Simulation summary

BaSr2CaSe4 (P2/m) by mBEEF => theoretical E_g^dir 2.857 eV